| compound | symmetry | case | observed | method | result |
|---|---|---|---|---|---|
| Ba<sub>2</sub>La<sub>2</sub>ZnW<sub>2</sub>O<sub>12</sub> | R-3, #148 | - | - | r²SCAN | heat of formation -2.98 eV/atom |
| chalcopyrite CdSiP<sub>2</sub> | - | - | density = 3.97 g/cm³ (298 K, pycnometry) | r²SCAN+rVV10 | ρ 3.99 g/cc; formation energy with respect to competing phases -121 meV atom⁻¹; atomization energy per atom 3.59 eV/atom |
| defect chalcopyrite CdAl2S4 | I-4 | - | density = 3.06 g/cm³ (thiogallate) | r²SCAN+rVV10 | ρ 3.13 g/cc; formation energy with respect to competing phases -29 meV atom⁻¹; atomization energy per atom 4.17 eV/atom |
| delafossite YCuO<sub>2</sub> | R-3m, #166 | - | - | DD-r²SCANH with spin-orbit coupling | difference between the lowest direct and fundamental band gaps (E<sub>dir</sub> − E<sub>g</sub>) in DD-r2SCANH 0.09 eV |
| ordered In<sub>0.5</sub>Ga<sub>0.5</sub>I | Amm2, #38 | - | - | r²SCAN+rVV10 | heat of formation -0.41 eV/atom |
| In<sub>3</sub>VSe<sub>4</sub> | I-43m, #217 | - | - | r²SCAN | heat of formation -0.54 eV/atom |
| Na3POS3 | Cmc21 | - | - | HSE06 | theoretical minimum direct band gap 4.14 eV |
| La<sub>2</sub>O(IO<sub>3</sub>)(IO<sub>4</sub>) | Pc, #7 | - | - | r²SCAN, of the electrons alone, at long wavelengths | index of refraction 2.155; birefringence 0.128 |
| Cd3Se2Br2 | Pmc21 | - | - | r²SCAN+D4 | theoretical band-gap energy 1.69 eV |
| Ra2MgF6 | P-3m1 | - | - | r²SCAN, of the electrons alone, at long wavelengths | index of refraction 1.580; birefringence 0.002 |
| SbTeI | F-43m, #216 | - | - | r²SCAN+rVV10 | electron DOS mass 1.37 m_0; electron effective mass in the lightest direction 0.40 m_0; effective electron mass m<sub>n</sub>* in the direction of largest mass 0.40 m_0; vertical energy gap from the conduction band edge to the next band up 0.67 eV; hole density-of-states effective mass 12.24 m_0; smallest principal effective mass of holes 2.28 m_0 |
| PbFCl-type CaHCl | - | - | - | HSE06 | theoretical band-gap energy 4.94 eV |
| GaSiS | P-3m1, #164 | - | - | HSE06 | theoretical band-gap energy 1.74 eV |
| Ru<sub>2</sub>PtBe | P4mm, #99 | - | - | PBEsol | ρ 13.69 g/cc; DOS at E<sub>F</sub> 0.55 per eV per atom |
| Cs<sub>2</sub>SiH<sub>2</sub>Cl<sub>4</sub> | I4/mmm, #139 | - | - | r²SCAN+rVV10 | net spin moment 0.00 μB per atom |
| NaSrGaH<sub>6</sub> | P-31c, #163 | - | - | r²SCAN+rVV10 | heat of formation -0.19 eV/atom |
| ThSbTe | P4/nmm, #129 | - | - | PBE | heat of formation -1.04 eV/atom |
| BaB2S4 | I422 | temperature: 300 | - | r²SCAN | four-phonon contribution to the total scattering rate of heat-carrying phonons at 300 K (BTE, r2SCAN) 6 %; cutoff MFP giving half of the total lattice thermal conductivity at 300 K by the BTE with the r2SCAN meta-GGA 21.0 nm |
| KPb<sub>2</sub>SbTe<sub>4</sub> | R-3m, #166 | - | - | r²SCAN+rVV10 | static relative permittivity 75.6 |
| PtGaSe | P21/c | - | - | r²SCAN | theoretical minimum direct band gap 0.62 eV |
| K3TaSe4 | Pnma | - | - | r²SCAN+rVV10 | heat of formation -1.32 eV/atom |
| Pd3Ge | Pbam | wavelength: 800, thickness: 10 | - | r²SCAN | smallest principal value of ħω_p 2.60 eV; principal plasma energy ratio ħω_p,mid/ħω_p,max 0.89; CIELAB L* 80; a* (redness/greenness) 1; colour coordinate b* 5; chroma 5 |
| Tb<sub>2</sub>Rh<sub>3</sub>In | P-3m1, #164 | - | - | a learned potential, quasi-harmonic to first order, on a structure that the potential relaxed and DFT didn't | mean linear thermal expansivity at 300 K calculated with a machine-learned force field (MLFF) 10.3 ppm/°C; mean linear thermal expansion coefficient from 300 to 1000 K predicted by a machine-learning potential 10.5 ppm/°C; Grüneisen parameter γ at 300 K (MLIP) 1.83; α<sub>V</sub> K<sub>T</sub> (300 K, ML potential) 4.01 MPa/K; linear thermal expansion coefficient along the a axis at 300 K from a machine-learning potential 12.1 ppm/°C; coefficient of thermal expansion in the b direction at 300 K calculated with a machine learning interatomic potential 12.1 ppm/°C |
| SrCa<sub>2</sub>C<sub>3</sub>S | P2<sub>1</sub>, #4 | spin polarization neglected | - | r²SCAN | ρ 3.01 g/cc |